Calculated properties

At the DFT-r2SCAN level, tetragonal TaCrIr₂ intermetallic in #139 shows an electric field gradient Vzz at Ta of -6.31 ×10²¹ V/m², a η of the EFG at Ta of 0.38, a Ta NQCC (absolute value) of 483 MHz and a highest ν_NQR(Ta) of 102 MHz.

According to DFT-r2SCAN, Cr2Rh3Ir3 in P-6m2 has an electric field gradient Vzz at Ir of -5.98 ×10²¹ V/m², a η of the EFG at Ir of 0.01, an Ir NQCC (absolute value) of 118 MHz and a highest ν_NQR(Ir) of 59.0 MHz.

According to DFT-r2SCAN, hexagonal U₂PtAl₃ intermetallic in #194 has an electric field gradient Vzz at Pt of 3.82 ×10²¹ V/m² and a η of the EFG at Pt of 0.00.

According to DFT-r2SCAN, monoclinic CaAuInAl intermetallic in #12 has an electric field gradient Vzz at Au of 7.45 ×10²¹ V/m² and a η of the EFG at Au of 0.79.

At the r²SCAN+rVV10 level, monoclinic HgAg₂SiSe₃S in #8 shows an electric field gradient Vzz at Hg of 35.0 ×10²¹ V/m², a η of the EFG at Hg of 0.06, a Hg NQCC (absolute value) of 327 MHz and a highest ν_NQR(Hg) of 164 MHz.

According to DFT-r2SCAN, LaIrC2 in Cc has an electric field gradient Vzz at Ir of 55.8 ×10²¹ V/m² and a η of the EFG at Ir of 0.21.

According to DFT-r2SCAN, monoclinic Ca₂PtSn₃ intermetallic in #8 has an electric field gradient Vzz at Pt of -6.32 ×10²¹ V/m² and a η of the EFG at Pt of 0.49.

According to r²SCAN+rVV10, monoclinic ordered Mg₀.₅Hg₀.₅Te in #15 has an electric field gradient Vzz at Hg of -57.3 ×10²¹ V/m² and a η of the EFG at Hg of 0.12.